DFT results

compound	symmetry	case	functional	remark	change in relaxed ideal work of fracture per V atom (energy at the new surface minus that in the bulk, negative if embrittling) [eV]	relative change in relaxed W_sep vs. the pure crystal [%]
Al	Fm-3m	cleavage through a sheet of V on Al sites in the (111) plane, 3.63 V per nm² or 1 per 4 primitive cells of the plane, neutral cell, cut between atomic planes 2.30 Å apart	RPBE on rescaled r²SCAN geometries	the same calculation in r2SCAN missed its lab check	0.40	14.7